With HSE06+rVV10 on r2SCAN+rVV10 geometries, we obtain for isolated Zr atom on a suspended pristine 1H-MoSe2 monolayer (remark: the same calculation in r2SCAN+rVV10 missed its lab check; a lower state that displaces an atom of the sheet isn't counted) a binding energy at the most stable site, relative to the free atom (positive = bound) of 4.09 eV. With HSE06+rVV10 on r2SCAN+rVV10 geometries, we obtain for one Cs atom on free-standing 1L 1H-MoS2 with a 21.8°-misoriented 5-7 tilt boundary with Mo-Mo bonds (remark: the same calculation in r2SCAN+rVV10 missed its lab check) a binding energy at the most stable site, relative to the free atom (positive = bound) of 3.78 eV, a relative energy of the permeation transition state (reference: isolated atom) of 3.22 eV, an energy of the lowest-energy site referenced to the adatom on the pristine sheet of -1.60 eV and an energy difference between the penetration transition state and an adatom on the pristine sheet, positive if the transition state is higher of 5.40 eV. With rev-vdW-DF2 on r2SCAN+rVV10 geometries, we obtain for isolated Zr atom on a suspended pristine 1T-HfS2 monolayer (remark: the same calculation in r2SCAN+rVV10 missed its lab check; may not be converged) a binding energy at the most stable site, relative to the free atom (positive = bound) of 5.47 eV and a relative energy of the permeation transition state (reference: isolated atom) of -2.73 eV. With r2SCAN+rVV10, we obtain for single Li atom on free-standing monolayer 1H-WSe2 with a V_WSe6 vacancy complex (one W and its six Se neighbours missing) (remark: this method missed its lab check; the empty opening is metastable) a binding energy at the most stable site, relative to the free atom (positive = bound) of 3.35 eV, a relative energy of the permeation transition state (reference: isolated atom) of -3.23 eV, a formation energy at the most stable site, referenced to bulk Li of -1.73 eV, an energy relative to bulk Li at the transition state for passing through of -1.61 eV, an energy of the lowest-energy site referenced to the adatom on the pristine sheet of -2.15 eV and an energy difference between the penetration transition state and an adatom on the pristine sheet, positive if the transition state is higher of -2.03 eV. With rev-vdW-DF2 on r2SCAN+rVV10 geometries, we obtain for one Mo adatom on free-standing monolayer 1T-PtSe2 with one Pt vacancy (remark: the same calculation in r2SCAN+rVV10 missed its lab check; a much deeper state that heals the lattice may be missing; a lower state that displaces an atom of the sheet isn't counted) a binding energy at the most stable site, relative to the free atom (positive = bound) of 6.32 eV and an energy of the lowest-energy site referenced to the adatom on the pristine sheet of -4.42 eV. Calculations on isolated Al atom on a suspended pristine 1H-MoSe2 monolayer with rev-vdW-DF2 on r2SCAN+rVV10 geometries (remark: the same calculation in r2SCAN+rVV10 missed its lab check) yield a binding energy at the most stable site, relative to the free atom (positive = bound) of 1.26 eV and a relative energy of the permeation transition state (reference: isolated atom) of 0.97 eV. With r2SCAN+rVV10, we obtain for one Co atom on free-standing monolayer h-BN with a single B vacancy (remark: this method missed its lab check) a binding energy at the most stable site, relative to the free atom (positive = bound) of 8.55 eV, a relative energy of the permeation transition state (reference: isolated atom) of -7.59 eV, a formation energy at the most stable site, referenced to bulk Co of -3.65 eV, an energy relative to bulk Co at the transition state for passing through of -2.69 eV, an energy of the lowest-energy site referenced to the adatom on the pristine sheet of -7.79 eV and an energy difference between the penetration transition state and an adatom on the pristine sheet, positive if the transition state is higher of -6.83 eV. Calculations on one Rh atom on free-standing monolayer 1H-MoS2 with a 21.8° tilt boundary of pentagons and heptagons, with Mo-Mo bonds with rev-vdW-DF2 on r2SCAN+rVV10 geometries (remark: the same calculation in r2SCAN+rVV10 missed its lab check) yield a binding energy at the most stable site, relative to the free atom (positive = bound) of 5.36 eV, a relative energy of the permeation transition state (reference: isolated atom) of -3.89 eV, an energy of the lowest-energy site referenced to the adatom on the pristine sheet of -2.07 eV and an energy difference between the penetration transition state and an adatom on the pristine sheet, positive if the transition state is higher of -0.60 eV. With rev-vdW-DF2 on r2SCAN+rVV10 geometries, we obtain for single Rh atom on free-standing monolayer 1H-WS2 with a V_WS6 vacancy complex (one W and its six S neighbours missing) (remark: the same calculation in r2SCAN+rVV10 missed its lab check; the empty opening is metastable) a binding energy at the most stable site, relative to the free atom (positive = bound) of 7.47 eV and an energy of the lowest-energy site referenced to the adatom on the pristine sheet of -4.48 eV. With rev-vdW-DF2 on r2SCAN+rVV10 geometries, we obtain for one aluminum atom on an unsupported hexagonal BN monolayer with a 21.8° tilt boundary of five- and seven-membered rings, with N-N bonds (remark: the same calculation in r2SCAN+rVV10 missed its lab check) a binding energy at the most stable site, relative to the free atom (positive = bound) of 2.26 eV and an energy of the lowest-energy site referenced to the adatom on the pristine sheet of -1.95 eV. With RPBE on r2SCAN+rVV10 geometries, we obtain for Ni single atom + 2 V_S2 (adjacent columns) in free-standing 1H-WS2 monolayer (remark: the same calculation in r2SCAN+rVV10 missed its lab check) a binding energy at the most stable site, relative to the free atom (positive = bound) of 3.55 eV, a relative energy of the permeation transition state (reference: isolated atom) of -1.26 eV, an energy of the lowest-energy site referenced to the adatom on the pristine sheet of -1.18 eV and an energy difference between the penetration transition state and an adatom on the pristine sheet, positive if the transition state is higher of 1.11 eV. Calculations on one Nb atom on free-standing monolayer 1H-NbS2 with one S vacancy in the upper face with r2SCAN+rVV10 on rev-vdW-DF2 geometries (remark: this method missed its lab check; noisy, as this method makes the sheet falsely magnetic) yield a binding energy at the most stable site, relative to the free atom (positive = bound) of 6.25 eV, a relative energy of the permeation transition state (reference: isolated atom) of -4.39 eV, an energy of the lowest-energy site referenced to the adatom on the pristine sheet of 0.11 eV and an energy difference between the penetration transition state and an adatom on the pristine sheet, positive if the transition state is higher of 1.97 eV. With r2SCAN+rVV10, we obtain for isolated Na atom on a suspended pristine 1H-WSe2 monolayer (remark: this method missed its lab check) a binding energy at the most stable site, relative to the free atom (positive = bound) of 0.80 eV, a relative energy of the permeation transition state (reference: isolated atom) of 5.30 eV, a formation energy at the most stable site, referenced to bulk Na of 0.33 eV and an energy relative to bulk Na at the transition state for passing through of 6.43 eV. With HSE06+rVV10 on r2SCAN+rVV10 geometries, we obtain for one Mo adatom on freestanding monolayer h-BN with a ring vacancy of six atoms (remark: the same calculation in r2SCAN+rVV10 missed its lab check) a binding energy at the most stable site, relative to the free atom (positive = bound) of 5.56 eV and an energy of the lowest-energy site referenced to the adatom on the pristine sheet of -5.33 eV. Calculations on the substitutional F-P pair (both on Cu sites) in Cu [Fm-3m, no. 225] (108-atom host supercell) with RPBE on rescaled r2SCAN geometries (remark: the same calculation in r2SCAN missed its lab check on indium's pairs in Cu and Ag; the two sharing one site, which wasn't tried, may be lower) yield an Eb of the most stable configuration found (Eb > 0 for attraction) of 0.248 eV. With rev-vdW-DF2 on r2SCAN+rVV10 geometries, we obtain for one Cu atom on free-standing monolayer 1H-WSe2 with one Se vacancy in the upper face (remark: the same calculation in r2SCAN+rVV10 missed its lab check) a binding energy at the most stable site, relative to the free atom (positive = bound) of 2.82 eV and an energy of the lowest-energy site referenced to the adatom on the pristine sheet of -1.83 eV.